First-principles data

| crystal | space group | theory | electron band mass [m_e] | lab value |
|---|---|---|---|---|
| tetragonal Ba4Bi2O | I4mm, No. 107 | r2SCAN+rVV10 | 0.24 | - |
| monoclinic CaGa2O6Si | P2_1, No. 4 | r2SCAN meta-GGA | 0.45 | - |
| tetragonal AgCl6Rb2Sb | I4/m, No. 87 | r2SCAN+rVV10 | 0.49 | - |
| orthorhombic I5In2La | Amm2, No. 38 | r2SCAN meta-GGA | 3.69 | - |
| GeMgO3 ilmenite | - | r2SCAN meta-GGA | 0.37 | - |
| monoclinic PdS3SeZr2 | Pm, No. 6 | r2SCAN meta-GGA | 0.50 | - |
| rhombohedral Mg2P2Se6 | R-3, No. 148 | r2SCAN+rVV10 | 0.66 | - |
| Rb4ZnSbCl3 | P63/mmc | r2SCAN meta-GGA | 0.08 | - |
| rhombohedral O6Sb2Sr | R32, No. 155 | r2SCAN meta-GGA | 0.45 | - |
| LN-type O3TiZn | - | r2SCAN meta-GGA | 3.06 | - |
| tetragonal AsFeNTh | P4/nmm, No. 129 | r2SCAN meta-GGA | 0.72 | - |
| triclinic AsO2S4Sb3 | P1, No. 1 | r2SCAN+D4 | 0.44 | - |
| double perovskite AlO6Sr2Ta | Fm-3m, No. 225 | r2SCAN+rVV10 | 0.98 | - |
| tetragonal GeLi2S4Sn | I-42m, No. 121 | r2SCAN+rVV10 | 0.37 | - |
| TlCl | Cmcm | r2SCAN+rVV10 | 0.35 | TlCl (Pm-3m): electron mass 0.56 m_e (polaron mass, cyclotron resonance) |
| orthorhombic ordered GeSe0.5S0.5 | Pmc2_1, No. 26 | r2SCAN meta-GGA | 0.30 | - |
| Fe7GaN8 | F-43m | r2SCAN meta-GGA | 1.78 | - |
| orthorhombic As2Mn3 | Ibam, No. 72 | r2SCAN+rVV10 | 1.58 | - |
| cubic Ag3Br4Li | Pm-3m, No. 221 | r2SCAN+rVV10 | 0.23 | - |
| tetragonal BI5Pb | I-4, No. 82 | r2SCAN+rVV10 | 0.58 | - |
| orthorhombic BiCl3 | Pnma, No. 62 | r2SCAN+D4 | 0.74 | - |
| trigonal Au3CsSe2 | P-3m1, No. 164 | r2SCAN+rVV10 | 0.35 | - |
| triclinic Ga2GeO5 | P-1, No. 2 | r2SCAN meta-GGA | 0.30 | - |
| monoclinic O8TaYZr2 | P2/c, No. 13 | r2SCAN meta-GGA | 2.03 | - |
| orthorhombic N3NaSi2 | Imm2, No. 44 | r2SCAN meta-GGA | 0.62 | - |
| monoclinic GeSeTe3Zr | P2_1/m, No. 11 | r2SCAN meta-GGA | 0.67 | - |
| trigonal BaSe2Tl2 | P-3m1, No. 164 | r2SCAN+rVV10 | 0.67 | - |
| tetragonal BrNbO2 | P4/nmm, No. 129 | r2SCAN+rVV10 | 0.43 | - |
| hexagonal B2Ba3O12Ti3 | P-62m, No. 189 | r2SCAN meta-GGA | 1.24 | - |
| orthorhombic As2Ba2Zn | Ibam, No. 72 | r2SCAN meta-GGA | 0.60 | - |
| tetragonal As2FeKZn | I-4m2, No. 119 | r2SCAN meta-GGA | 1.24 | - |
| CdS4Y2 thiospinel | - | r2SCAN meta-GGA | 0.28 | - |